Calculated properties

DFT (r2SCAN) gives an O atom (of a hydroxyl; neighbours Ga at 1.95 Å (which has 4 O), Zn at 1.98 Å (4 O); H at 1.002 Å; 1.0 Å from the defect) at interstitial H (charge +1; as a hydroxyl; nearest metals Ga at 2.3 Å, Zn at 2.3 Å, Zn at 2.7 Å, Ga at 2.8 Å and In at 3.0 Å) in InGaZnO$_{4}$ (amorphous, low density, 5.53 g/cm³) (remark: such values missed their lab check; a learned potential made the glass) a ¹⁷O NMR quadrupolar coupling parameter C_Q of 6.53 MHz and a η$_{Q}$ of 0.20.
DFT (r2SCAN) gives Co diffusion along the coincidence interface of Rh(111) with β-Si3N4(0001) (matched at 25:3 surface cells, rotated by 30°, Si3N4 strained by 2% and 2%) (remark: this method missed its lab check; an idealized interface) an excess energy of Co on a substitutional site over the most favorable Co configuration there of 0.00 eV, a relative energy of the substitutional Co–vacancy pair on Rh sites, referenced to the most stable Co state there of 0.78 eV and a relative energy of the Co interstitial or interstitialcy, referenced to the most stable Co state there of 0.75 eV.
PBEsol on HSE06 geometries predicts that Nb on Sn's site next to Zn on Sn's site in rutile SnO2 (P42/mnm) (charge +1, spin 1, about C1 symmetry, nucleus: Sn with 6 O at 2.02 to 2.20 Å, 4.93 Å from the atom with the most spin) (remark: not a gapped ground state in this method; the isotropic part lacks core polarization) has a Fermi contact term of the ¹¹⁹Sn hyperfine interaction of 96.4 MHz and an anisotropic part (A∥ − a)/2 of the ¹¹⁹Sn hyperfine interaction of 1.71 MHz.
ωB97M-V with measured sublimation enthalpies and rev-vdW-DF2's formation energy of the solid predicts that the reaction 3 MoH2Cp2(g) + 2 Si2Cl6(g) + 12 H2(g) → Mo3Si(s) + 3 SiCl4(g) + 15 C2H4(g) (remark: this method missed its lab check) has a reaction enthalpy at 298 K of -3.19 eV.
harmonic transition-state theory on r2SCAN+rVV10//rev-vdW-DF2 predicts that the Si$_{2}$Cl$_{6}$* → 2 SiCl$_{3}$* reaction on silicon-terminated CoSi$_{2}$(111) carrying a 1.8 nm⁻² PF$_{3}$ precoverage (surface cell area 1.12 nm²) (remark: the same calculation in rev-vdW-DF2 missed its lab check on clean surfaces' barriers; a lower path, on which other bonds change too, may exist; only an estimate, as no saddle converged; may be too fast, as any rise to the separated fragments isn't counted) has a log10 of the forward rate constant in s⁻¹ at 200 °C of -12.6, a log10 of the forward rate constant in s⁻¹ at 300 °C of -8.3, a log10 of the forward rate constant in s⁻¹ at 400 °C of -5.3 and a log10 of the probability of reaction per impinging gas molecule at 300 °C, provided the layer does not block it of -20.1.
r2SCAN on r2SCAN+rVV10 geometries gives one H2 molecule in Na$_{2}$Si$_{2}$O$_{5}$ (amorphous) (at one cell's bottleneck, in a ring of 2 Na, 4 Si and 6 O atoms, centred 2.25 Å from the nearest atom of the undisturbed glass, closest contact H to O 2.10 Å) (remark: not checked against measurements; a learned potential made the glass; one of the path's saddles is unconfirmed, so the barrier may be too low) a permeation barrier (highest point on the lowest-barrier path through the glass, relative to the free gas) of 0.51 eV and an overall diffusion barrier along the optimal minimum-energy path (MEP) through the glass, referenced to the lowest-energy site of 0.61 eV.
optB88-vdW//rev-vdW-DF2 gives HCO* on Rh(111) at an acac precoverage of 1.9 nm⁻² (1.57 nm² cell, acac: acetylacetonate) (remark: the same calculation in rev-vdW-DF2 missed its lab check on clean surfaces; an adsorbed state may be short-lived; the clean surface's cell may differ in width) a change in adsorbate binding energy from the clean surface (positive = weakened, negative = strengthened) of 0.00 eV.
LAK on r2SCAN geometries predicts that an O atom (bonded to 1 In and 3 Ga; 3.67 Å from the defect) at an O vacancy with one H 3.0 Å away (charge -1; as H on metal; the missing O was bonded to 2 Ga and 1 Zn; the metals nearest to the vacant site are Zn at 1.8 Å, In at 2.0 Å, In at 2.5 Å, Ga at 3.3 Å and Ga at 3.5 Å) in amorphous multicomponent oxide with In, Ga and Zn cations in a mole ratio of 2:3:1 (remark: such values missed their lab check; a learned potential made the glass; metals trap two of the electrons, and in HSE06 such forms are almost never as stable as charge +1; includes a lasting rearrangement of the glass) has a ¹⁷O NMR quadrupolar coupling parameter C_Q of 3.60 MHz.
hybrid DFT (HSE06) gives the oxygen-zirconium pair (O$_{\mathrm{N}}$–Zr$_{\mathrm{Al}}$) in aluminum nitride (AlN) (charge 0, spin 1, about Cs symmetry, nucleus: O with 3 Al at 1.82 to 1.97 Å and 1 Zr at 2.21 Å, part of the defect, 2.21 Å from the atom with the most spin) (remark: the ground state is unsure) a smallest-magnitude principal value of the ¹⁷O hyperfine tensor of -11.4 MHz, a principal component of A(¹⁷O) with the second-largest magnitude of -15.6 MHz, a largest-magnitude principal value of the ¹⁷O hyperfine tensor of -24.9 MHz and a core-polarization contribution to the ¹⁷O isotropic hyperfine coupling constant of 3.16 MHz.
DFT (r2SCAN) gives a Ga atom (bonded to 5 O; 3.10 Å from the defect) at an O vacancy holding two H (charge 0; as two H on metals; the missing O was bonded to 1 In, 1 Ga and 1 Zn; nearest metals Ga at 1.8 Å, Zn at 1.9 Å, In at 2.2 Å, Ga at 3.2 Å and Ga at 3.5 Å) in amorphous multicomponent oxide with In, Ga and Zn cations in a mole ratio of 3:2:1 (remark: such values missed their lab check; a learned potential made the glass; the sign means little, as η is near 1) a C_Q(⁷¹Ga) of 24.6 MHz and a η$_{Q}$ of 0.93.
DFT (r2SCAN) gives a Zn atom (bonded to 5 O; to 4 O without the defect; 3.82 Å from the defect) at an O vacancy (charge 0; the missing O was bonded to 3 Ga; nearest metals Ga at 1.6 Å, Ga at 2.5 Å, Zn at 2.6 Å, Ga at 2.6 Å and Ga at 3.3 Å) in amorphous multicomponent oxide with In, Ga and Zn cations in a mole ratio of 1:3:2 (remark: such values missed their lab check; a learned potential made the glass; the sign means little, as η is near 1) a C_Q (e²qQ/h) of ⁶⁷Zn of -16.1 MHz and a η$_{Q}$ of 0.97.
DLPNO-CCSD(T)/CBS//B3LYP-D4 plus ωB97M-V/SMD solvation predicts that the solution-phase reaction NH$_{2}$OH + SiH$_{2}$(OH)(PH$_{2}$) → SiH$_{2}$(OH)(ONH$_{2}$) + PH$_{3}$ (solvent: water) (purely implicit solvation in pure water, undissociated molecules at 1 M) (remark: checked against only a few measurements) has a Gibbs free energy change for the reaction at 25 °C of -75.3 kJ mol⁻¹.
HSE06 ΔSCF on r2SCAN+rVV10 geometries predicts that a surface Zn atom (bonded to 3 O, and to F of the adsorbate; 1.0 Å below the adsorbate-free surface's top heavy atom; one of 3 alike) beside reacted MoF6 (split into F5MoO (with O from the slab, on Zn) and F (on Zn)) on clean wz-ZnO(10-10) surface (surface coverage 0.75 nm⁻²) (remark: its lab check passed, but had no case like this; its calibration, in a metal, may not carry over; other products may be lower) has a Zn 2p3/2 BE (vs. E$_{vac}$ of the adsorbate-free surface, one-point calibration to experiment) of 1026.40 eV.
DFT (r2SCAN) predicts that the recoil ejection of HfF5 from the surface of reconstructed bare monoclinic HfO$_{2}$(001) with O then replaced by 2 F at 8.5 per nm² (outward normal kick, whole HfF$_{5}$ moiety with shared ligands, anchored by 1 Hf-O, 1 Hf-F and 5 F-Hf bonds, Hf 1.57 Å below the highest atom, 1.06 nm² cell, 0 K) (remark: not checked against measurements) has a rigid separation energy of neutral HfF$_{5}$ from the surface (no atoms relaxed) of 14.07 eV.
PBEsol on HSE06 geometries gives B on C's site next to Si on C's site in C (Fd-3m) (charge 0, spin 1/2, about C3v symmetry, nucleus: B with 3 C at 1.54 Å and 1 Si at 1.83 Å, part of the defect and with the most spin) a ¹¹B Fermi contact term A$_{iso}$ of 16.9 MHz, a dipolar hyperfine coupling T of ¹¹B (A∥ = a$_{iso}$ + 2T) of 23.5 MHz, a C$_{Q}$(¹¹B) of 1.34 MHz and a Voronoi atomic spin population ρ of 0.258 electrons.
transition-state theory with Eckart tunneling on ωB97M-V//ωB97X-D3(BJ) predicts that the gas-phase reaction MoO(CH$_{3}$O)Cl$_{3}$ + CH$_{3}$OH → MoO(CH$_{3}$O)$_{2}$Cl$_{2}$ + HCl (remark: this method missed its lab check on rates) has a log10 k at 100 °C (high-pressure limit, k in cm³ molecule⁻¹ s⁻¹) of -14.8, a log10 k at 200 °C (high-pressure limit, k in cm³ molecule⁻¹ s⁻¹) of -14.7, a log10 k at 300 °C (high-pressure limit, k in cm³ molecule⁻¹ s⁻¹) of -14.7 and a log10 k at 400 °C (high-pressure limit, k in cm³ molecule⁻¹ s⁻¹) of -14.6.